compound & system & functional & remark & result \\
\hline
amorphous Si$_{3}$N$_{4}$ with surface densities of 4.3 NH$_{2}$ and 4.3 NH per nm² & reaction [C4H11O3Si]* + Mo(CO)6 → [C4H11O3Si]Mo(CO)5* + CO at a full inhibitor layer of butyltrihydroxysilane (bound by Si(nBu)(OH)3 + NH2* → SiC4H11O3* + NH3; 3.4 per nm²), less one molecule per cell,, surface cell area 1.16 nm² & rev-vdW-DF2//r2SCAN+rVV10 & not checked against measurements; an unconfirmed saddle; its edge-sharing tetrahedra may be unusually reactive; one patch of a glass that a learned potential made; the reference layer relaxed to a lower form; the slab has a lower form & apparent barrier (transition state vs. separated reactants) 0.72 eV; ΔE‡ (from the adsorbed state) 1.46 eV \\
amorphous HfO$_{2}$ with 6.7 OH/nm² & reaction MoCl5 → MoCl4* + Cl* at a full inhibitor layer of butanethiol (bound by BuSH + OH* → C4H9S* + H2O; 3.3 per nm²), surface cell area 1.19 nm² & rev-vdW-DF2//r2SCAN+rVV10 & not checked against measurements; from a constrained structure, not a true saddle; one patch of a glass that a learned potential made & apparent barrier (transition state vs. separated reactants) -0.19 eV; ΔE‡ (from the adsorbed state) 1.22 eV; E$_{TS}$(inhibited) − E$_{TS}$(uninhibited), each at its best site 1.97 eV \\
bare W(110) surface & reaction [C4H3N]H* + Hf(NMe2)4 → [C4H3N]Hf(NMe2)3* + HNMe2 (Hf(NMe2)4 = tetrakis(dimethylamido)hafnium) at a full inhibitor layer of pyrrole (bound by pyrrole → C4H4N* + ½ H2; 4.7 per nm²), surface cell area 1.48 nm² & rev-vdW-DF2//r2SCAN+rVV10 & not checked against measurements; an unconfirmed saddle & apparent barrier (transition state vs. separated reactants) 0.38 eV; ΔE‡ (from the adsorbed state) 1.29 eV \\
amorphous SiO$_{2}$ with 4.1 OH/nm² & reaction [CHO2]* + MoCl5 → Cl* + [CHO2]MoCl4 at a full inhibitor layer of HCOOH (bound by HCOOH + OH* → CHO2* + H2O; 4.1 per nm²), surface cell area 1.45 nm² & HSE06-D3(BJ)//r2SCAN+rVV10 & not checked against measurements; an unconfirmed saddle; one patch of a glass that a learned potential made; the slab has a lower form & apparent barrier (transition state vs. separated reactants) 0.30 eV; ΔE‡ (from the adsorbed state) 1.26 eV \\
bare Mo(110) surface & reaction MoO2Cl2 → MoOCl2* + O* at a full inhibitor layer of methanethiol (bound by MeSH → CH3S* + ½ H2; 7.8 per nm²), surface cell area 1.54 nm² & rev-vdW-DF2//r2SCAN+rVV10 & not checked against measurements; the top may be a constrained point on the way into the layer & apparent barrier (transition state vs. separated reactants) -0.12 eV; E$_{TS}$(inhibited) − E$_{TS}$(uninhibited), each at its best site 4.53 eV \\
disordered RuO$_{2}$ layer on Ru(0001), with 3.8 OH per nm² (a model of ruthenium's native oxide) & reaction O-H* + Ru(tmm)(CO)3 → O-Ru(CO)3(tmm·H)* (Ru(tmm)(CO)3 = tricarbonyl(trimethylenemethane)ruthenium) at a full inhibitor layer of butanethiol (bound by BuSH + OH* → C4H9S* + H2O; 3.8 per nm²), less one molecule per cell,, surface cell area 1.57 nm² & r2SCAN+rVV10 & not checked against measurements; a higher saddle may lie on the way; an unconfirmed saddle; its electronic state is in doubt; one patch of a glass that a learned potential made; the reference layer relaxed to a lower form & apparent barrier (transition state vs. separated reactants) 1.23 eV; E$_{TS}$(inhibited) − E$_{TS}$(uninhibited), each at its best site 1.32 eV \\
hydrogenated amorphous silicon (a-Si:H) containing 10% hydrogen (H$_{12}$Si$_{108}$ supercell) & reaction Si-H + H2O → Si-OH + H2 of one molecule with one Si-H bond, at one 1.49 Å bond picked as typical, with the attacked Si bonded to H at 1.49, H at 1.49, Si at 2.34 and Si at 2.36 Å, and the leaving H to 1 Si & rev-vdW-DF2 on r2SCAN+rVV10 geometries & barely checked against measurements; a learned potential made the glass; some cells of the glass have a lower form; probably about 0.2 eV too low, to judge by coupled cluster on molecules & reaction barrier measured from the free molecule and the empty glass 1.47 eV \\
amorphous Al$_{2}$O$_{3}$ with 7.2 OH/nm² & reaction [CHO2]* + MoO2Cl2 → Cl* + [CHO2]MoO2Cl* at a full inhibitor layer of HCOOH (bound by HCOOH + OH* → CHO2* + H2O; 4.5 per nm²), less one molecule per cell,, surface cell area 1.11 nm² & ωB97M-V//r2SCAN+rVV10 & not checked against measurements; one patch of a glass that a learned potential made; other bonds change too; the slab has a lower form & apparent barrier (transition state vs. separated reactants) -0.05 eV; ΔE‡ (from the adsorbed state) 0.83 eV; reaction energy to the adsorbed products, relative to the separated reactants -0.66 eV \\
bare Ru(0001) surface & reaction RuO4 → RuO4* (between the inhibitors) at a full inhibitor layer of butylphosphonic acid (bound by BuPO3H2 → PC4H10O3* + ½ H2; 5.7 per nm²), less one molecule per cell,, surface cell area 1.57 nm² & rev-vdW-DF2//r2SCAN+rVV10 & not checked against measurements; other bonds change too; the reference layer relaxed to a lower form; the top may be a constrained point on the way into the layer & apparent barrier (transition state vs. separated reactants) -0.97 eV \\
clean (100) surface of TiN & reaction Ru(chd)(CO)3 → Ru(chd)(CO)2* + CO* (Ru(chd)(CO)3 = tricarbonyl(1,3-cyclohexadiene)ruthenium) at a full inhibitor layer of pyridine (bound by pyridine → C5H4N* + ½ H2; 4.5 per nm²), surface cell area 1.78 nm² & optB88-vdW//r2SCAN+rVV10 & not checked against measurements; a higher saddle may lie on the way; from a constrained structure, not a true saddle & apparent barrier (transition state vs. separated reactants) 1.50 eV; E$_{TS}$(inhibited) − E$_{TS}$(uninhibited), each at its best site 2.24 eV \\
hydroxylated ($\bar{1}$11) surface of monoclinic ZrO$_{2}$, with 4.5 bridging OH groups per nm² & reaction O-H* + MoO2Cl2 → O-MoO2Cl* + HCl at a full inhibitor layer of trimethoxy(propyl)silane (bound by Si(nPr)(OMe)3 + H* → SiC5H13O2* + CH4O; 2.3 per nm²), less one molecule per cell,, surface cell area 1.33 nm² & ωB97M-V//r2SCAN+rVV10 & not checked against measurements; an unconfirmed saddle & apparent barrier (transition state vs. separated reactants) -1.92 eV; ΔE‡ (from the adsorbed state) 0.73 eV; E$_{TS}$(inhibited) − E$_{TS}$(uninhibited), each at its best site 0.22 eV \\
(2×1)-reconstructed Si$_{0.5}$Ge$_{0.5}$(100) with each dimer atom capped by one Cl & reaction Ge2H6 → GeH2(GeH3)* + H*, surface cell area 1.22 nm² & ωB97M-V//r2SCAN+rVV10 & r2SCAN+rVV10 missed its lab check on barriers; one random arrangement of the alloy & apparent barrier (transition state vs. separated reactants) 1.60 eV \\
hydrogenated amorphous silicon carbonitride (SiCN:H) with 39% H (modelled as Si36N22C28H54) & reaction Si-H + HF → Si-F + H2 of one molecule with one Si-H bond, lowest found in a search over such bonds & r2SCAN+rVV10 & barely checked against measurements; the glass is a bond-switching model; probably about 0.2 eV too low, to judge by coupled cluster on molecules & reaction barrier measured from the free molecule and the empty glass 0.50 eV \\
H/Si(110) (1 H on each first-layer Si) & reaction Si-H* + SnCl4 → Si-Cl* + SnHCl3, surface cell area 1.25 nm² & HSE06-D3(BJ)//r2SCAN+rVV10 with a CCSD(T) cluster correction & r2SCAN+rVV10 missed its lab check on barriers & apparent barrier (transition state vs. separated reactants) 1.19 eV \\
Cu$_{2}$O(100) surface bearing 5.6 bridging OH groups per nm², representing the native oxide of copper & reaction O-H* + MoOF4 → O-MoOF3* + HF, surface cell area 1.43 nm² & optB88-vdW//r2SCAN+rVV10 & r2SCAN+rVV10 missed its lab check on barriers; a lower path may exist & apparent barrier (transition state vs. separated reactants) -0.75 eV \\
bare Pt(111) surface & reaction Hf(NMe2)4 → C8H23HfN4* + H* (by C-H scission; Hf(NMe2)4 = tetrakis(dimethylamido)hafnium) at a full inhibitor layer of ethanol (bound by EtOH → C2H5O* + ½ H2; 4.2 per nm²), surface cell area 1.67 nm² & r2SCAN+rVV10 & not checked against measurements; from a constrained structure, not a true saddle; the reference layer relaxed to a lower form & apparent barrier (transition state vs. separated reactants) -0.92 eV; E$_{TS}$(inhibited) − E$_{TS}$(uninhibited), each at its best site 2.60 eV \\
bare Cu(111) surface & reaction Ru(EtCp)2 → C14H17Ru* + H* (by C-H scission; Ru(EtCp)2 = bis(ethylcyclopentadienyl)ruthenium) at a full inhibitor layer of methanesulfonic acid (bound by MeSO3H → CH3SO3* + ½ H2; 5.4 per nm²), less one molecule per cell,, surface cell area 1.48 nm² & rev-vdW-DF2//r2SCAN+rVV10 & not checked against measurements; the inhibitors move aside, over an unknown barrier; the reference layer relaxed to a lower form & apparent barrier (transition state vs. separated reactants) 1.19 eV; ΔE‡ (from the adsorbed state) 1.91 eV; E$_{TS}$(inhibited) − E$_{TS}$(uninhibited), each at its best site 0.85 eV; reaction energy to the adsorbed products, relative to the separated reactants 0.69 eV \\